DFT results

ScTaAl₂As₂ [F222]
functional: DFT-PBEsol
theoretical bandgap: 0.0 eV